Task: estimate the DFT-r2SCAN result for SnZrHf in Pnma, No. 62.
Answer: formation energy -0.45 eV per atom